gas-phase reaction SbCl3(PMe3) → SbCl3 + PMe3; PBE0-D3(BJ); d(Sb-P) to the leaving ligand in the reactant 2.562 Å; cumulative Wiberg-Mayer bond order of the leaving ligand to the remaining fragment 0.75; relaxed force constant of the breaking bond 144 N/m; Bader fragment charge of the leaving ligand before dissociation 0.42 e; electronic dissociation energy with fragments kept at their geometries in the reactant 253 kJ/mol